| crystal | symmetry | case | theory | remark | result |
|---|---|---|---|---|---|
| cubic Y2O3 | Ia-3 | Fe on Y's site, on the Y site with 6 O neighbours at a mean 2.28 Å, net spin 3 μB at charge +2 and 4 μB at charge +1 | HSE06 + one-dimensional multiphonon theory | the host also self-traps holes; such values missed their lab check badly, and real capture can be far faster | direct NMP hole capture cross section, 300 K, charge state +1 5.6e-20 cm²; direct NMP hole capture cross section, 150 K, charge state +1 2.7e-21 cm²; direct NMP hole capture cross section, 450 K, charge state +1 2.4e-19 cm²; direct multiphonon hole capture coefficient at 300 K for the defect in charge state +1 3.8e-13 cm³/s; Ea(σp) near 300 K, q = +1 before capture 0.10 eV |
| gas-phase dissociative ionization e⁻ + Cr(CO)5(NCMe) → Cr(CO)5⁺ + MeCN + 2 e⁻ | - | NCMe: acetonitrile | ωB97M-V//ωB97X-D3(BJ) | not checked against measurements; far from the other functionals; the double hybrid and the other functionals disagree; a ground state's spin is unsure | 0 K thermochemical threshold energy 8.66 eV |
| O3≡Si• dangling bond near the SiO₂/Si(110) interface | - | 4.3 Å into the amorphous SiO2 from interface 2, total charge 0, reaction: Si-H + HCl → Si-Cl + H2 | r²SCAN + transition-state theory with a kT/h prefactor | one path at one site in one model; not checked against measurements | log10 kr (s⁻¹, ZPE-corrected, T = 125 °C) -19.1; log10 kr (s⁻¹, ZPE-corrected, T = 400 °C) -5.8 |
| additional iridium atom in the amorphous Hf₂Si₂O₅N₂ matrix | - | mean over the most stable site of each cell | r²SCAN+rVV10 on r²SCAN geometries | not checked against measurements; a learned potential made the glass | (3+/+) thermodynamic transition level above the valence band edge 0.74 eV; (+/0) thermodynamic transition level above the valence band edge 1.56 eV; (0/-) thermodynamic transition level above the valence band edge 1.89 eV |